DFT results

At the SevenNet-l3i5 (machine-learned potential) level, tetragonal Ta3Nb2Ag (space group P4/mmm) (remark: doubtful: it relaxed to a cell whose proportions differ from the given one's by over 8%) shows a formation energy of 0.1 eV/atom.

According to r2SCAN+D3(BJ), monoclinic V4I5Br3 (space group Cm) (remark: not the ground state) has a formation energy of -1.2 eV/atom.

According to HISS, hexagonal ZnS (space group P63mc) has a calculated smallest direct gap of 3.937 eV. When ZnS (β, F-43m) is measured, the band gap is 3.6 eV (0 K).

At the PET-OMat-S (machine-learned potential) level, trigonal Fe2Co (space group P-3m1) ((0001)-plane biaxial strain: -3%) shows a lowest optical phonon at the zone centre (negative if imaginary) of 208.5 cm⁻¹.